single Ni atom on free-standing ML 1H-MoSe<sub>2</sub> with a pair of nearest-neighbour vacant Se columns | RPBE on r2SCAN+rVV10 geometries (remark: the same calculation in r2SCAN+rVV10 missed its lab check) | depth of the deepest binding site below the free-atom energy (positive if bound): 3.75 eV | energy at the top of the pass-through barrier, relative to the atom far from the sheet: -3.33 eV | ΔE<sub>min</sub> (ref. adatom on pristine sheet): -1.49 eV | ΔE<sub>TS</sub> for passing through the sheet (ref. adatom on pristine sheet): -1.07 eV
Ta single atom + 21.8° 5/7 tilt GB (N-N bonds) in free-standing h-BN monolayer | RPBE on r2SCAN+rVV10 geometries (remark: the same calculation in r2SCAN+rVV10 missed its lab check) | depth of the deepest binding site below the free-atom energy (positive if bound): 4.64 eV | energy at the top of the pass-through barrier, relative to the atom far from the sheet: 0.73 eV | ΔE<sub>min</sub> (ref. adatom on pristine sheet): -4.54 eV | ΔE<sub>TS</sub> for passing through the sheet (ref. adatom on pristine sheet): 0.83 eV